Simulation summary

Crystal & Space group & System & Theory & Result \\
\hline
WAl$_3$N$_4$ & P2/m & - & rSCAN & density of states within about 0.2 eV of the Fermi level 0.257 states/eV per atom \\
Ba4Ni2Ga2O9 & Fmmm & - & PBE+U & volume 15.5 Å³ per atom \\
Pb2HfTiO6 & P4/mmm & - & mBJ & hole mass (harmonic mean over directions) 0.579 m_e \\
alpha-KHF$_2$ & - & under uniaxial strain of -0.75% in the [110] direction & DFT-LDA & energy relative to the unstrained cell 0.151 meV/atom; uniaxial stress, positive in tension -0.526 GPa \\